Calculated properties

* amorphous oxide of In and Zn in the atomic ratio 2:1, O atom (bonded to 3 In and 1 Zn; 3.64 Å from the defect) at an O vacancy holding two H (charge 0; as two H on metals; the missing O was bonded to 4 In; nearest metals In at 2.1 Å, In at 2.3 Å, In at 2.4 Å, In at 2.8 Å and Zn at 3.7 Å): r2SCAN (remark: such values missed their lab check; a learned potential made the glass) oxygen-17 quadrupolar coupling C_Q 1.25 MHz, electric field gradient asymmetry parameter 0.35
* clean wurtzite ZnO(10-10), ordered monolayer of the sulfonic acid C10H5F17O3S (R-SO3H → RSO3* + H*, R = 1H,1H,2H,2H-perfluorodecyl, H* on a surface anion): optB88-vdW on rev-vdW-DF2 geometries (remark: this kind of calculation missed its lab check) molecular areal density of lowest energy per molecule (candidates 1.99, 2.39 and 2.98) 2.98 molecules/nm²
* GaMe3 adsorbed on chlorinated α-Al2O3(0001), with 5.1 terminal Cl and 5.1 bridging OH per nm², molecular adsorption, coverage 0.73 nm⁻²: HSE06-D3//r²SCAN+rVV10 (remark: not checked against measurements) adsorption energy, defined as E(adsorbate/surface) − E(surface) − E(free adsorbate) -0.50 eV
* cubic calcium fluoride in Fm-3m, cubic, La_Ca-O_F complex, charge-state-specific ground-state geometry: DD-r²SCAN (remark: the supercell may bias an open shell's anisotropy; not checked against measurements) minimum principal component of the elastic dipole tensor, charge state +1, Fermi level at the valence band maximum (positive for expansion) 4.8 eV, second-largest principal value of the elastic dipole tensor P_ij at q = +1 with the Fermi level at the valence band edge (positive sign for expansion) 8.9 eV, P_max(q = +1, E_F = E_VBM), largest eigenvalue of the elastic dipole tensor (positive = expansion) 8.9 eV